{"formula": "CuAuRh2Sc4", "sg": "R-3m", "case": "nickel incorporated on the copper sublattice, 1 out of 4", "xc": "HSE06", "substitution energy [eV]": -0.32}
{"formula": "ZnIr3V2", "sg": "P4/mmm", "case": "copper incorporated on the zinc sublattice, 1 out of 4", "xc": "r²SCAN+D3(BJ)", "substitution energy [eV]": 0.79}
{"formula": "PdPt2Sb2", "sg": "R-3m", "case": "Si substituting for Sb, 1 in 14", "xc": "PET-OMAD-S (machine-learned potential)", "substitution energy [eV]": -0.46}
{"formula": "Ga4SnSb2Se", "sg": "I-42m", "case": "S substituting for Sb, 1 in 8", "xc": "PBEsol", "remark": "doubtful", "substitution energy [eV]": -0.28}